Within rev-vdW-DF2, SeTe3W2 (P3m1) (-1.6% biaxial strain in the (0001) plane) is found to have a calculated direct band gap of 1.020 eV.